Calculated properties

With LDA, we obtain for the (001) face of Ir1 Mg1 O4 [P21/c] (10.0 Å film) a D(E) averaged from about 0.2 eV below to about 0.2 eV above EF of 0.722 states/eV per atom.